Crystal	Symmetry	Functional	Result
LaNiPdAl	P63mc	r2SCAN meta-GGA	wavelength of the dip in reflectivity 650 nm; dip reflectivity R_dip 50 %
monoclinic AsHf4Te5	C2/m	r²SCAN+rVV10	wavelength of the dip in reflectivity 390 nm; dip reflectivity R_dip 29 %
Ba2NiAu6Ge	R-3m	r2SCAN meta-GGA	spectral reflectance R(λ) at 450 nm 47 %; spectral reflectance R(λ) at 550 nm 42 %; spectral reflectance R(λ) at 633 nm 50 %; spectral reflectance R(λ) at 650 nm 50 %
Fr2TlScBr6	Fm-3m	HSE06 hybrid DFT	calculated electronic band gap 3.96 eV
monoclinic Cl6K5Na	C2/m	r²SCAN+rVV10 shifted to the HSE06 gap	n_∞ 1.55; high-frequency dielectric constant 2.41; optical constant n at 589 nm 1.57; Δn(λ → ∞) 0.000; Δn(589 nm) 0.000; Abbe no. 51
monoclinic Ag4Sn2Sr3	C2/m	r2SCAN meta-GGA	maximum ρλ over the transport axes 44.6 ×10⁻¹⁶ Ω m²
triclinic Ac2IrMnO8	P-1	r²SCAN+U	distance between the nearest iridium and oxygen atoms 1.85 Å; distance between the nearest manganese and oxygen atoms 1.91 Å; distance between the nearest actinium and oxygen atoms 2.46 Å
Ca5Ga9	Cmcm	r2SCAN meta-GGA	density of electronic states at ε_F 0.22 per eV per atom
tetragonal AgCu3Sc2	P4mm	r2SCAN meta-GGA	mean atoms-in-molecules (AIM) charge on Sc 1.54 e; mean atoms-in-molecules (AIM) charge on Cu -0.74 e; mean atoms-in-molecules (AIM) charge on Ag -0.85 e
NaInPaCl6	P-31c	HSE06 hybrid DFT	calculated smallest direct gap 3.41 eV
tetragonal BiPd8	I4/mmm	r2SCAN meta-GGA	maximum ρλ over the transport axes 10.3 ×10⁻¹⁶ Ω m²
monoclinic Cr2O7Sr2	C2/m	r²SCAN+U	electron effective mass along a direction 36° from the reciprocal axis c* 4.0 mₑ; electron effective mass along [010] 5.6 mₑ; electron effective mass along a direction 36° from [100] 18 mₑ
orthorhombic Al6Cu2Pt	Immm	r2SCAN meta-GGA	distance between the nearest copper and aluminum atoms 2.49 Å; distance between the nearest platinum and aluminum atoms 2.53 Å
cubic Rh7Sn6Y4	Im-3m	r2SCAN meta-GGA	N(E_F) with SOC 0.49 per eV per atom
tetragonal Hf5Ru4V	P4/mmm	r2SCAN meta-GGA	mean Bader basin volume V_Bader of Hf 13.7 Å3; mean Bader basin volume V_Bader of V 17.7 Å3; mean Bader basin volume V_Bader of Ru 21.4 Å3
Y4TaN5	I4	r2SCAN meta-GGA	elastic stiffness constant C11 389 GPa; elastic stiffness constant C12 94.9 GPa; elastic stiffness constant C13 78.0 GPa; elastic stiffness constant C33 259 GPa; elastic stiffness constant C44 124 GPa; elastic stiffness constant C66 144 GPa